Computed values

At the PET-OMat-S (machine-learned potential) level, InCu5 (C2/m) ((001) plane strained biaxially by +1.5%) shows a ΔE vs. the undeformed cell of 3.424 meV per atom and a mean in-plane stress (negative in compression) of 2.592 GPa.
At the HSE06+D3(BJ) level, P4O2S2TeSe (Cm) shows a ΔEf of -0.35 eV per atom.
At the r2SCAN+D3(BJ)-ATM level, pyrochlore Sc2Si2O7 (-3% (111) biaxial strain, out-of-plane dimension fixed) shows a static εr of 17.0.
According to DFT-r2SCAN, Ga3Al4P3As4 (R3m) (on the lattice of In3Al4P3As4) has a calculated bandgap of 1.09 eV.
According to DFT-r2SCAN, YLu3Sb2Te2 (Cm) has a density of 8.173 g/cm3, an average nearest-neighbor distance ⟨dNN⟩ of 3.009 Å, a cell length a of 14.30 Å, a unit-cell edge length b of 4.307 Å, a lattice parameter c of 7.453 Å and a cell angle beta (conventional cell) of 99.97 deg.
According to DFT-r2SCAN, SnIn7Au2 (P1) has a V/N of 25.0 Å^3/atom.
At the DFT-r2SCAN level, Ru2Rh (P-6m2) shows a cell length a of 2.702 Å, a lattice parameter c of 12.87 Å, a density of 12.45 g/cm3 and an average nearest-neighbor distance ⟨dNN⟩ of 2.636 Å.
At the DFT-PBEsol level, BiKRbCs (F-43m) shows a bulk modulus B of 12 GPa.
At the MACE-MPA-0 (machine-learned potential) level, VTiN (P4/nmm) shows a minimum optical phonon frequency ω_min at the Γ point (imaginary modes negative) of 162.1 1/cm.
According to PET-MAD-S 1.6 (machine-learned potential), ScPdAuSn (F-43m) has a ΔEf of -0.73 eV per atom.
At the PET-OMAD-S (machine-learned potential) level, Al7P4As3 (R3m) shows an elastic modulus C44 of 34.03 GPa, a Voigt-Reuss-Hill Poisson ratio ν_VRH of 0.283, an empirical-model Hv of 5.888 GPa, a polycrystalline longitudinal sound velocity of 6.591 km s⁻¹, a S-wave velocity of the polycrystalline material of 3.623 km s⁻¹ and a Debye temperature ΘD from the average sound velocity of 432.6 K.
According to DFT-r2SCAN, chalcopyrite CdSnAs2 (I-42d) (+3% uniaxial strain along [110]) (remark: without LO-TO splitting) has a highest optical phonon frequency at Γ of 223 1/cm.